Calculated properties

At the PBE+U level, monoclinic BiCr2MoO8 [C2/m] shows an a of 9.817 angstrom, a b of 8.406 angstrom, a cell length c of 7.481 angstrom and an angle β between the conventional lattice vectors a and c of 98.50 deg.